Computed values

Calculations on a (0001) slab of Al4 Ir2 Mn1 (about 13 Å thick (on the ordered crystal's own axes), with Sn for the outermost Al) with DFT (r2SCAN) yield a work function of 4.60 eV.
With HSEsol, we obtain for a (110) slab of Au5 Ga2 Zn2 (C2/m) (7.8 Å film) a work function of 4.80 eV.